Calculated properties

Crystal & Space group & Case & Theory & DOS near E$_{F}$ (about ±0.4 eV) [states/eV per atom] & Degree of spin polarisation around E$_{F}$ [%] & net spin magnetization integrated over the cell [μ_B] & Largest single-site spin moment (m$_{max}$) [μ_B] \\
\hline
orthorhombic Ni$_{7}$Pt$_{2}$FeMn$_{2}$ & Cmmm & neutral V$_\text{Ni}$ (next to 2 Fe, 2 Mn and 8 Ni), 24-atom simulation cell & PBEsol & 0.973 & -0.35 & 28.09 & 3.398 \\